Formula	System	Functional	Remark	0 K thermochemical threshold energy [eV]
gas-phase ion-pair formation e⁻ + MoO(OEt) → Mo(OEt)⁺ + O⁻ + e⁻	-	PBE0-D3(BJ)//ωB97X-D3(BJ)	not checked against measurements	12.19
the gas-phase ion-pair formation e⁻ + TiCpH2 → TiH2⁺ (rearranged) + Cp⁻ + e⁻	-	CCSD(T)//ωB97X-D3(BJ)	not checked against measurements	9.73
gas-phase EI fragmentation Ta(O)H + e⁻ → [TaO]⁺ + H + 2e⁻	-	B2GP-PLYP-D3(BJ)//ωB97X-D3(BJ)	not checked against measurements; a ground state's spin is unsure	10.28
gas-phase dissociative electron attachment e⁻ + HfCl2(OEt) → HfCl(OEt) + Cl⁻	-	CCSD(T)//ωB97X-D3(BJ)	not checked against measurements; the spin-orbit correction may lower a closed shell slightly too much	1.46
electron-induced dipolar dissociation (DD) of an isolated Cu(O₂CH) molecule into Cu⁺ and [O₂CH]⁻	-	r2SCAN-D4//ωB97X-D3(BJ)	not checked against measurements	8.39
gas-phase dissociative electron attachment e⁻ + SeH(OMe) → SeH + OCH3⁻	-	PBE0-D3(BJ)//ωB97X-D3(BJ)	not checked against measurements	0.63
the gas-phase ion-pair formation e⁻ + MeNH2 → CH2NH2⁺ + H⁻ + e⁻	parent molecule: methylamine	B2GP-PLYP-D3(BJ)//ωB97X-D3(BJ)	not checked against measurements	9.57
gas-phase dissociative ionization e⁻ + SnMe3(GeH3) → SnMe2(GeH3)⁺ + CH3 + 2 e⁻	-	B2GP-PLYP-D3(BJ)//ωB97X-D3(BJ)	not checked against measurements	9.23
gas-phase ion-pair formation e⁻ + Cu(NH2)(acac) → Cu(NH2)⁺ + acac⁻ + e⁻	acac: acetylacetonato	r2SCAN-D4//ωB97X-D3(BJ)	not checked against measurements	8.85
H⁺ fragment ion production via e⁻ + CH₂I → CHI + H⁺ + 2e⁻ in the gas phase	-	r2SCAN-D4//ωB97X-D3(BJ)	not checked against measurements; a ground state's spin is unsure	18.23
gas-phase ion-pair formation e⁻ + PHMe2 → PMe2⁺ + H⁻ + e⁻	-	B2GP-PLYP-D3(BJ)//ωB97X-D3(BJ)	not checked against measurements	10.69
electron-induced heterolytic cleavage ZrH₂Cl → ZrHCl⁺ + H⁻ in the gas phase	-	B2GP-PLYP-D3(BJ)//ωB97X-D3(BJ)	not checked against measurements; a structure keeps a stray imaginary mode	9.58
dissociative (e,2e) reaction of gas-phase ReF yielding Re⁺ and atomic F	-	PBE0-D3(BJ)//ωB97X-D3(BJ)	not checked against measurements; includes a large, rough spin-orbit shift; a ground state's spin is unsure	11.97
gas-phase dissociative ionization e⁻ + SiF3(Me-amd) → SiF3 + Me-amd⁺ (rearranged) + 2 e⁻	Me-amd: N,N'-dimethylacetamidinato	r2SCAN-D4//ωB97X-D3(BJ)	not checked against measurements	12.67
the gas-phase dissociative ionization e⁻ + TeO(OH) → TeO⁺ + OH + 2 e⁻	-	r2SCAN-D4//ωB97X-D3(BJ)	not checked against measurements	12.13
electron-induced heterolytic cleavage GeH₂(C₂H₄) → GeH(C₂H₄)⁺ + H⁻ in the gas phase	-	B2GP-PLYP-D3(BJ)//ωB97X-D3(BJ)	not checked against measurements	9.16
the gas-phase ion-pair formation e⁻ + AsH2(SMe) → AsH2⁺ + SMe⁻ + e⁻	-	r2SCAN-D4//ωB97X-D3(BJ)	not checked against measurements	10.33
gas-phase ion-pair formation e⁻ + Mn(EtCp) → Mn⁺ + EtCp⁻ + e⁻	-	B2GP-PLYP-D3(BJ)//ωB97X-D3(BJ)	not checked against measurements	7.91
H⁻ production by DEA to gas-phase AlHBr with AlBr as the neutral fragment	-	ωB97M-V//ωB97X-D3(BJ)	not checked against measurements	0.60
gas-phase dissociative electron attachment e⁻ + HfMe(NMe2)2 → Hf(NMe2)2 + CH3⁻	-	ωB97M-V//ωB97X-D3(BJ)	not checked against measurements	2.86
Cl⁻ production by DEA to gas-phase SiCl₃(OCH₂CF₃) with SiCl₂(OCH₂CF₃) as the neutral fragment	-	r2SCAN-D4//ωB97X-D3(BJ)	not checked against measurements	1.08
electron-attachment-induced fragmentation of vapor-phase MoCl₄I into MoCl₃I⁻ and neutral Cl	-	PBE0-D3(BJ)//ωB97X-D3(BJ)	not checked against measurements	-0.86
the gas-phase dissociative electron attachment e⁻ + Sb(vinyl)Cl2 → SbCl2⁻ + C2H3	-	ωB97M-V//ωB97X-D3(BJ)	not checked against measurements; a ground state's spin is unsure	0.93
electron-induced heterolytic cleavage SiH(OH)₂ → Si(OH)₂⁺ + H⁻ in the gas phase	-	r2SCAN-D4//ωB97X-D3(BJ)	not checked against measurements	10.06
the gas-phase dissociative electron attachment e⁻ + ZnH(NEt2) → Zn(NEt2) + H⁻	-	PBE0-D3(BJ)//ωB97X-D3(BJ)	not checked against measurements	2.80
the gas-phase dissociative ionization e⁻ + Ir(SiH3)(CO) → Ir(SiH3)⁺ (rearranged) + CO + 2 e⁻	-	ωB97M-V//ωB97X-D3(BJ)	not checked against measurements; unsure, as CCSD(T) disagrees	9.25
gas-phase reaction e + SnH₂(AsH₃) → SnH₂⁺ + AsH₃ + 2e (dissociative ionization, cation as a weakly bound fragment complex)	-	PBE0-D3(BJ)//ωB97X-D3(BJ)	not checked against measurements	8.34
gas-phase dissociative electron attachment e⁻ + Hmmp → CH3OCH2C(CH3)2⁻ (as loosely held pieces) + OH	parent molecule: 1-methoxy-2-methyl-2-propanol	CCSD(T)//ωB97X-D3(BJ)	not checked against measurements	2.99
electron-induced heterolytic cleavage HfHCl₂ → HfHCl⁺ + Cl⁻ in the gas phase	-	B2GP-PLYP-D3(BJ)//ωB97X-D3(BJ)	not checked against measurements	9.06
O⁺ fragment ion production via e⁻ + ReO₂F₃ → ReOF₃ + O⁺ + 2e⁻ in the gas phase	-	ωB97M-V//ωB97X-D3(BJ)	not checked against measurements	19.19
the gas-phase dissociative ionization e⁻ + IrClBr2 → IrBr2 + Cl⁺ + 2 e⁻	-	B2GP-PLYP-D3(BJ)//ωB97X-D3(BJ)	not checked against measurements	15.50
the gas-phase dissociative electron attachment e⁻ + MoMeF → MoMe⁻ + F	-	B2GP-PLYP-D3(BJ)//ωB97X-D3(BJ)	not checked against measurements; spin-contaminated	4.72